| compound | theory | remark | single-path hopping rate in the most favorable direction at 25 °C [s⁻¹] | single-path hopping rate in the most favorable direction at 100 °C [s⁻¹] | single-path hopping rate in the most favorable direction at 250 °C [s⁻¹] | single-path hopping rate in the most favorable direction at 400 °C [s⁻¹] |
|---|---|---|---|---|---|---|
| single Au atom adsorbed on a two-monolayer pseudomorphic Au film on Ru(0001) | transition-state theory on PBEsol | not checked against measurements; the adatom is metastable, as it's lower once it enters or rearranges the surface; the added element's arrangement is assumed; the prefactor is assumed, and may be tenfold off; only a scale, as the barrier is under 3 kT | 6.8e+11 | 1.3e+12 | 3.1e+12 | 5.3e+12 |
| a single Mo adatom on Cu(111) | transition-state theory on PBEsol with r2SCAN+rVV10's prefactor | the same calculation in r2SCAN+rVV10 missed its lab check on barriers; only a scale, as the barrier is under 3 kT | 5.2e+11 | 6.1e+11 | 7.3e+11 | 8.1e+11 |
| adsorbed Cu monomer on a pseudomorphic Mo double layer on W(110) | transition-state theory on RPBE with r2SCAN+rVV10's prefactor | not checked against measurements; the added element's arrangement is assumed | 5e+08 | 2.3e+09 | 1.3e+10 | 3.3e+10 |
| In_1 on Co(0001) | transition-state theory on RPBE | the same calculation in r2SCAN+rVV10 missed its lab check on barriers; only a scale, as the barrier is under 3 kT | 2.4e+11 | 3e+11 | 3.7e+11 | 4.2e+11 |
| a single Cu adatom on two layers of pseudomorphic W on Mo(110) | transition-state theory on RPBE with r2SCAN+rVV10's prefactor | not checked against measurements; the added element's arrangement is assumed | 5.1e+07 | 3.6e+08 | 3.4e+09 | 1.2e+10 |
| a single Ru adatom on Ta(110) with Zn in a quarter of its top layer | transition-state theory on PBEsol with r2SCAN+rVV10's prefactor | not checked against measurements; the added element's arrangement is assumed | 5.9e-08 | 0.00055 | 18 | 6000 |
| a single Rh adatom on Rh(111) with a quarter monolayer of C | transition-state theory on r2SCAN+rVV10 with PBEsol's prefactor | not checked against measurements; the slab's magnetism may be an artefact; the added element's arrangement is assumed | 2.9e-12 | 2.1e-07 | 0.074 | 87 |
| single Al adatom on Si(100)-(2×1):Cl (1 Cl per Si dimer atom) | transition-state theory on r2SCAN+rVV10 | this method missed its lab check on barriers; a lower site between the capping atoms may have been missed; may depend on the cell and k-mesh | 610000 | 1.1e+07 | 3e+08 | 1.9e+09 |